Calculated properties

crystal & symmetry & system & theory & remark & result \\
\hline
monoclinic ZrO2 & P21/c & C on O's site next to a vacancy of O, charge -2, on the O site with 4 Zr at 2.15 to 2.27 Å & r²SCAN & such values missed their lab check, which had only other elements & initial-state Zr 3d binding-energy shift from the perfect crystal (one atom 1.7 Å from the defect's centre) -1.38 eV; initial-state Zr 3d binding-energy shift from the perfect crystal (one atom 1.8 Å from the defect's centre) -1.56 eV; initial-state Zr 3d binding-energy shift from the perfect crystal (one atom 2.9 Å from the defect's centre, the lower in value of 2 sorts there) -1.04 eV; initial-state Zr 3d binding-energy shift from the perfect crystal (one atom 2.9 Å from the defect's centre, the higher in value of 2 sorts there) -0.79 eV; initial-state Zr 3d binding-energy shift from the perfect crystal (one atom 3.2 Å from the defect's centre) -0.87 eV; initial-state Zr 3d binding-energy shift from the perfect crystal (one atom 3.3 Å from the defect's centre) -0.50 eV \\
ZrHfO4 & Pc, #7 & hafnium-site yttrium, polar orthorhombic, layer-by-layer Hf/Zr ordering on (001), defect charge -1 & r²SCAN & such values missed their lab check, which had only other elements & initial-state Zr 3d binding-energy shift from the perfect crystal (mean over 2 atoms 3.5 Å from the defect's centre, the lower in value of 2 sorts there) -0.21 eV; initial-state Zr 3d binding-energy shift from the perfect crystal (mean over 2 atoms 3.5 Å from the defect's centre, the higher in value of 2 sorts there) -0.16 eV; initial-state Zr 3d binding-energy shift from the perfect crystal (one atom 3.7 Å from the defect's centre) -0.26 eV \\